{"compound": "OH-terminated m-HfO2(001) (7.6 bridging OH nm⁻²)", "system": "F atom (bonded to Hf of the surface) of reacted F2 (split into 2 × F (on Hf)), adsorbed at a surface density of 0.95 × 10¹⁴ per cm²", "method": "PBEsol ΔSCF on r2SCAN+rVV10 geometries", "remark": "its lab check passed, but had no case like this; other products may be lower", "F 1s binding energy (referenced to the vacuum level of the adsorbate-free surface, calibrated to one measured line) [eV]": 688.63}